Simulation summary

With r2SCAN+rVV10, we obtain for Cl₆Cs₂MgMn (Fm3̄m) a heat of formation of -2.18 eV atom⁻¹.
With r²SCAN, we obtain for Br₃Na₄PZn (P6₃/mmc) a heat of formation of -1.38 eV atom⁻¹.
Calculations on HfMoB4 (P6/mmm) with r²SCAN yield a heat of formation of -0.67 eV atom⁻¹.
With r²SCAN, we obtain for CFLa₂ (R3̄m) a heat of formation of -1.67 eV atom⁻¹.
Calculations on potassium disilicate (C2/c) with r2SCAN+rVV10 yield a heat of formation of -2.75 eV atom⁻¹. When K2Si2O5 (phase not stated) is measured, the formation enthalpy is -593.5 kcal/mol (298 K, crystalline, from the elements).
With GGA-PBEsol, we obtain for Na2PtP (Cmcm) a heat of formation of -0.47 eV atom⁻¹.
Calculations on Ta2VB4C (R-3m) with r²SCAN yield a heat of formation of -0.72 eV atom⁻¹.
Calculations on CdAs (Pbca) with r2SCAN+D4 yield a heat of formation of -0.16 eV atom⁻¹.